Calculated properties

When B diffusion along the Σ9 (221)[1-10] symmetric tilt grain boundary in bcc Mo is calculated with r2SCAN (remark: this method missed its lab check), the migration barrier of the interstitial B (along [1-10]) is 1.53 eV and the migration barrier of the interstitial B (along [11-4]) is 2.25 eV.
We ran RPBE on B diffusion along the Σ3 (111)[1-10] symmetric tilt grain boundary in fcc Ir (remark: the same calculation in r2SCAN missed its lab check) and found that its migration barrier of the interstitial B (along [1-10]) is 1.67 eV and its migration barrier of the interstitial B (along [11-2]) is 1.67 eV.